At the r²SCAN level, Ti6Al2C [P-3m1] shows an incompressibility of 128 GPa. According to DFT-LDA, Y4PtCu3 [Pmm2] has an incompressibility of 89 GPa. According to r2SCAN+rVV10, Pb3La5 [P6_3/mcm] has an incompressibility of 48 GPa. According to r2SCAN+rVV10, InTlCs2I6 [Fm-3m] has an incompressibility of 16 GPa. According to r²SCAN, Co [Fm-3m] has an incompressibility of 213 GPa. In the lab, Co (Fm-3m) shows a bulk modulus of 187 GPa (fcc). According to r²SCAN, Sr5BaO6 [C2/m] has an incompressibility of 89 GPa. According to r2SCAN+rVV10, W7NbSe16 [P-6m2] has an incompressibility of 53 GPa. According to r2SCAN+rVV10, Pb31NaSe32 [Pm-3m] has an incompressibility of 54 GPa. At the GGA-PBEsol level, PtCo7 [Fm-3m] shows an incompressibility of 241 GPa. At the r²SCAN level, AuBe5-type Ni5Hf shows an incompressibility of 205 GPa. At the r2SCAN+rVV10 level, In3PdMg6 [P2_1/m] shows an incompressibility of 51 GPa. At the r²SCAN level, Ta8TiZn7O28 [P1] shows an incompressibility of 120 GPa.